CdSe (space group P3121); LDA (remark: doubtful); near-Fermi-level density of states (DOS, window half-width ≈ 0.2 eV) 0.306 states/eV per atom
rhombohedral Pb2MgSnTe4 (space group R-3m); PBEsol; E_f -0.45 eV atom⁻¹
trigonal CaTlO6I (space group P312); PBEsol (remark: without LO-TO splitting); highest Γ-point phonon frequency 671 1/cm
LiNbO3-type ZnTiO3 (space group R3c); PBEsol (remark: without LO-TO splitting); highest Γ-point phonon frequency 767 1/cm
monoclinic PtSSe (space group C2/m), ε_biax = -1.2% in the (100) plane; optPBE-vdW; volume per atom 22.3 Å3/atom
half-Heusler VCoGe; PBEsol+DMFT; largest long-lived d-shell local moment in the paramagnetic state 0.035 μ_B; maximum equal-time d-shell moment 1.848 μ_B
tetragonal AgRh2Si (space group P4/mmm); HSE12s; near-Fermi-level density of states (DOS, window half-width ≈ 0.2 eV) 0.346 states/eV per atom; ⟨vF⟩ 6.432 10⁵ m/s
orthorhombic TiCuB (space group Cmcm); PBEsol; Debye temperature from elastic constants 703.2 K
trigonal TiCrSe2 (space group P-31m); PBEsol (remark: doubtful); E_f -0.68 eV atom⁻¹
orthorhombic CaPdNiP2 (space group F222); r²SCAN; volume per atom 15.4 Å3/atom
orthorhombic Hf3NiN (space group Cmcm); PBEsol; volume per atom 15.2 Å3/atom
tetragonal K2Li2SeTe (space group P4mm); PBEsol; n_avg (long-wavelength limit, mean over directions) 2.095; birefringence (ne − no) -0.067